Within r2SCAN+rVV10, the reaction HfCp(NMe2)3 → Hf(C5H5)(NMe2)2* + NMe2* (HfCp(NMe2)3 = (cyclopentadienyl)tris(dimethylamido)hafnium) on HfO2 (amorphous, bare surface) (1.19 nm² cell) (remark: this method missed its lab check on barriers; crowded by its periodic images; one patch of a glass that a learned potential made) is found to have an activation barrier relative to the adsorbed state of 0.34 eV.